a-InGaZnO4 (cooling rate 3 K/ps), Ga atom (bonded to 4 O; 3.60 Å from the defect) at an O vacancy holding one H (charge -1; as H on metal; the missing O was bonded to 3 In; nearest metals In at 1.9 Å, In at 1.9 Å, In at 2.0 Å, Zn at 2.9 Å and Ga at 3.5 Å) by DFT (r2SCAN) (remark: not checked against measurements; a learned potential made the glass; metals trap two of the electrons, and in HSE06 such forms are almost never as stable as charge +1; includes a lasting rearrangement of the glass; without the cell's charged background, about 0.2 eV higher per unit of positive charge; with the core hole its sign may differ) → initial-state Ga 1s binding-energy shift (relative to its element's mean in the defect-free film) -0.55 eV, initial-state Ga 1s binding-energy shift (relative to the same atom without the defect) -0.11 eV
a-Ga2O3, Ga atom (with a share of the trapped electrons; neighbours O at 1.88, 1.97 and 1.99 Å; nearest metal Ga at 2.67 Å; 1.55 Å from the defect) at an O vacancy (charge 0; the missing O was bonded to 3 Ga; nearest metals Ga at 1.5 Å, Ga at 1.6 Å, Ga at 2.2 Å, Ga at 3.4 Å and Ga at 3.5 Å) by DFT (r2SCAN) (remark: not checked against measurements; a learned potential made the glass; with the core hole its sign may differ) → initial-state Ga 1s binding-energy shift (relative to its element's mean in the defect-free film) -0.14 eV, initial-state Ga 1s binding-energy shift (relative to the same atom without the defect) -0.25 eV
a-InGaZnO (In:Ga:Zn = 2:1:1), Ga atom (bonded to 4 O; 3.89 Å from the defect) at an O vacancy holding one H (charge +1; as H on metal; the missing O was bonded to 4 In; nearest metals In at 2.0 Å, In at 2.3 Å, In at 2.5 Å, In at 2.7 Å and In at 3.6 Å) by DFT (r2SCAN) (remark: not checked against measurements; a learned potential made the glass; without the cell's charged background, about 0.2 eV higher per unit of positive charge; with the core hole its sign may differ) → initial-state Ga 1s binding-energy shift (relative to its element's mean in the defect-free film) 0.30 eV, initial-state Ga 1s binding-energy shift (relative to the same atom without the defect) -0.04 eV
a-InGaZnO (In:Ga:Zn = 1:1:2), Ga atom (bonded to 4 O; 3.13 Å from the defect) at interstitial H (charge -1; as H on metal; nearest metals Zn at 1.7 Å, In at 1.9 Å, Zn at 2.3 Å, Zn at 2.9 Å and Ga at 3.1 Å) by DFT (r2SCAN) (remark: not checked against measurements; a learned potential made the glass; usually not the lowest form at this charge; includes a lasting rearrangement of the glass; without the cell's charged background, about 0.2 eV higher per unit of positive charge; with the core hole its sign may differ) → initial-state Ga 1s binding-energy shift (relative to its element's mean in the defect-free film) 0.23 eV, initial-state Ga 1s binding-energy shift (relative to the same atom without the defect) -0.08 eV
amorphous Ga-Zn-O with Ga:Zn = 1:1, Ga atom (bonded to 4 O; 2.96 Å from the defect) at interstitial H (charge -1; as H on metal; nearest metals Ga at 1.6 Å, Ga at 2.2 Å, Ga at 3.0 Å, Zn at 3.1 Å and Zn at 3.3 Å) by DFT (r2SCAN) (remark: not checked against measurements; a learned potential made the glass; usually not the lowest form at this charge; without the cell's charged background, about 0.2 eV higher per unit of positive charge; with the core hole its sign may differ) → initial-state Ga 1s binding-energy shift (relative to its element's mean in the defect-free film) -0.38 eV, initial-state Ga 1s binding-energy shift (relative to the same atom without the defect) -0.45 eV
amorphous In-Ga-Zn oxide (In:Ga:Zn = 1:3:2), Ga atom (with a share of the trapped electrons; neighbours O at 1.88, 1.89 and 1.95 Å; nearest metal Ga at 2.57 Å; 1.76 Å from the defect) at an O vacancy (charge 0; the missing O was bonded to 2 Ga and 1 Zn; nearest metals Ga at 1.5 Å, Ga at 1.8 Å, Zn at 2.7 Å, Ga at 3.4 Å and Zn at 3.5 Å) by DFT (r2SCAN) (remark: not checked against measurements; a learned potential made the glass; with the core hole its sign may differ) → initial-state Ga 1s binding-energy shift (relative to its element's mean in the defect-free film) 0.05 eV, initial-state Ga 1s binding-energy shift (relative to the same atom without the defect) 0.43 eV
amorphous In-Ga-O with In:Ga = 1:5, Ga atom (bonded to 4 O; 3.03 Å from the defect) at interstitial H (charge -1; as H on metal; nearest metals Ga at 1.5 Å, Ga at 2.5 Å, In at 2.5 Å, Ga at 3.0 Å and Ga at 3.2 Å) by DFT (r2SCAN) (remark: not checked against measurements; a learned potential made the glass; usually not the lowest form at this charge; includes a lasting rearrangement of the glass; without the cell's charged background, about 0.2 eV higher per unit of positive charge; with the core hole its sign may differ) → initial-state Ga 1s binding-energy shift (relative to its element's mean in the defect-free film) 0.36 eV, initial-state Ga 1s binding-energy shift (relative to the same atom without the defect) 0.11 eV
a-InGaZnO (In:Ga:Zn = 3:2:1), Ga atom (bonded to 5 O; to 4 O without the defect; 3.54 Å from the defect) at an O vacancy (charge +2; the missing O was bonded to 2 In and 2 Ga; nearest metals In at 2.2 Å, Ga at 2.2 Å, Ga at 2.3 Å, In at 2.4 Å and In at 3.0 Å) by DFT (r2SCAN) (remark: not checked against measurements; a learned potential made the glass; includes a lasting rearrangement of the glass; without the cell's charged background, about 0.2 eV higher per unit of positive charge; with the core hole its sign may differ) → initial-state Ga 1s binding-energy shift (relative to its element's mean in the defect-free film) -0.10 eV, initial-state Ga 1s binding-energy shift (relative to the same atom without the defect) -0.16 eV
amorphous Ga-Zn oxide (Ga:Zn = 2:1), Ga atom (bonded to 4 O; 2.91 Å from the defect) at an O vacancy holding one H (charge -1; as H on metal; the missing O was bonded to 2 Ga and 2 Zn; nearest metals Ga at 1.1 Å, Ga at 1.7 Å, Zn at 2.5 Å, Ga at 3.2 Å and Zn at 3.4 Å) by DFT (r2SCAN) (remark: not checked against measurements; a learned potential made the glass; metals trap two of the electrons, and in HSE06 such forms are almost never as stable as charge +1; includes a lasting rearrangement of the glass; without the cell's charged background, about 0.2 eV higher per unit of positive charge; with the core hole its sign may differ) → initial-state Ga 1s binding-energy shift (relative to its element's mean in the defect-free film) 0.14 eV, initial-state Ga 1s binding-energy shift (relative to the same atom without the defect) -0.11 eV
a-InGaZnO (In:Ga:Zn = 1:3:6), Ga atom (bonded to 4 O; 3.58 Å from the defect) at interstitial H (charge -1; as a hydroxyl; nearest metals Zn at 2.5 Å, Ga at 2.5 Å, In at 2.6 Å, Zn at 2.6 Å and Zn at 2.9 Å) by DFT (r2SCAN) (remark: not checked against measurements; a learned potential made the glass; metals trap two of the electrons, and in HSE06 such forms are almost never as stable as charge +1; includes a lasting rearrangement of the glass; without the cell's charged background, about 0.2 eV higher per unit of positive charge; with the core hole its sign may differ) → initial-state Ga 1s binding-energy shift (relative to its element's mean in the defect-free film) -0.44 eV, initial-state Ga 1s binding-energy shift (relative to the same atom without the defect) -0.13 eV
amorphous In-Ga oxide (In:Ga = 1:1), Ga atom (bonded to 4 O; 3.38 Å from the defect) at an O vacancy holding one H (charge +1; as H on metal; the missing O was bonded to 3 In; nearest metals In at 2.0 Å, In at 2.2 Å, In at 2.5 Å, Ga at 3.4 Å and In at 3.4 Å) by DFT (r2SCAN) (remark: not checked against measurements; a learned potential made the glass; without the cell's charged background, about 0.2 eV higher per unit of positive charge; with the core hole its sign may differ) → initial-state Ga 1s binding-energy shift (relative to its element's mean in the defect-free film) 0.23 eV, initial-state Ga 1s binding-energy shift (relative to the same atom without the defect) 0.20 eV
amorphous Ga-Zn-O with Ga:Zn = 5:1, Ga atom (neighbours O at 1.82, 1.85 and 1.86 Å; H at 1.60 Å; nearest metal Zn at 3.10 Å; 1.6 Å from the defect) at an O vacancy holding one H (charge +1; as H on metal; the missing O was bonded to 2 Ga and 2 Zn; nearest metals Ga at 1.9 Å, Zn at 2.0 Å, Zn at 2.3 Å, Ga at 2.4 Å and Ga at 3.2 Å) by DFT (r2SCAN) (remark: not checked against measurements; a learned potential made the glass; without the cell's charged background, about 0.2 eV higher per unit of positive charge; with the core hole its sign may differ) → initial-state Ga 1s binding-energy shift (relative to its element's mean in the defect-free film) 0.44 eV, initial-state Ga 1s binding-energy shift (relative to the same atom without the defect) 0.25 eV